DFT results

[r²SCAN+D4] Ga₄TeSe₃ in P3m1: formation energy from the elements = -0.59 eV/atom
[r²SCAN] AlTiB₄ in P6/mmm, spin-orbit: if heavy: 300 K resistivity of 8-nm-wide square nanowires from r2SCAN, corrected for spin-orbit interaction where applicable = 22.9 μΩ cm
[r²SCAN] (100)-oriented In₄AuSr surface in Cmcm: work function = 3.84 eV
[r²SCAN+rVV10] MoTl₂S₄ in Pnma: formation energy from the elements = -0.57 eV/atom
[r²SCAN] Mo₃Si₄As₄Se₂S₆ in Cm: density = 4.35 g/cm^3, energy relative to the most stable decomposition products = 48 meV/atom, E_coh per atom = 4.22 eV/atom
[r²SCAN] Bi₂Pd₂ScLa in R3m, temperature: 300: phonon thermal conductivity along the c axis at 300 K from r2SCAN Boltzmann transport calculations = 2.06 W/m·K
[r²SCAN] LiBeSb in P63mc, (10-12) surface: γ_surf = 0.78 J m-2
[r²SCAN] Zn₃CdMg₂Sr₃Sb₆ in P31m: elastic shear modulus = 24 GPa, Young's modulus E = 62 GPa
[r²SCAN, for the best-conducting or the mean polarisation] Ga₂Bi₇O₁₁ in Aem2, wavelength: 555, thickness: 200: lowest plasmon energy (best-conducting or mean polarization) = 1.02 eV
[r²SCAN] Mg₆GeO₈ in Fm3̄m: volume per atom = 9.8 A^3/atom
[r²SCAN] Ga₁₂CdCs₄Sb₆P₄ in R3̄: a-axis lattice thermal conductivity at 300 K (r2SCAN, phonon BTE) = 1.45 W/m·K, r2SCAN lattice thermal conductivity κ_L in the b direction at 300 K from the phonon Boltzmann equation = 1.45 W/m·K, phonon thermal conductivity along the c axis at 300 K from r2SCAN Boltzmann transport calculations = 1.45 W/m·K, phonon mean free path at 50% cumulative lattice thermal conductivity at 300 K (BTE, r2SCAN) = 77.5 nm, isotopically pure average lattice thermal conductivity at 300 K (r2SCAN, BTE) = 1.45 W/m·K, four-phonon (4ph) share of scattering among the phonons responsible for heat transport at 300 K from the Peierls–Boltzmann equation in r2SCAN = 6.1 %
[r²SCAN] Ga7N6 in R3m, (0001) surface: γ_surf = 1.14 J m-2
[r²SCAN] (100)-oriented CuLiTe surface in F4̄3m: γ_surf = 0.61 J m-2
[r²SCAN] Cu₅LiCs₂Se₆ in Pmn2₁: volume per atom = 23.2 A^3/atom
[vdW-DF3-opt2] SnTc2O8 in P-3: volume per atom = 18.6 A^3/atom
[optB86b-vdW] Na₂N in Immm: magnetic moment per atom = 0.00 Bohr magnetons per atom